First-principles data

Formula  Case  Method  Remark  E_TS relative to the separated reactants [eV]  Activation barrier from the adsorbed state [eV]
amorphous SiO2 with 4.1 OH per nm²  reaction [C2H3O2]* + MoCl5 → Cl* + [C2H3O2]MoCl4 at a full inhibitor layer of acetic acid (bound by AcOH + OH* → C2H3O2* + H2O; 3.4 per nm²), less one molecule per cell,, 1.45 nm² cell  r2SCAN+rVV10  not checked against measurements; an unconfirmed saddle; one patch of a glass that a learned potential made; the slab has a lower form  0.51  1.65